First-principles data

r2SCAN+U predicts that Ni3O7Zn (R-3, No. 148) has a shear modulus of 50 GPa and a Young's modulus of 131 GPa. r2SCAN predicts that Ag8SF6 (R-3) has a shear modulus of 5 GPa and a Young's modulus of 15 GPa.